Computed values

crystal; space group; theory; result
tetragonal GeIn2MgN4; I-42m; DFT (PBEsol); "orientationally averaged effective hole mass (harmonic average) 0.271 m₀; isotropic shear modulus μ (Hill approximation) 65.20 GPa; E_VRH 169.9 GPa; c11 203.0 GPa; c12 110.2 GPa"
trigonal CTi2; P-3m1; mBEEF; cell volume per atom 13.0 Å^3/atom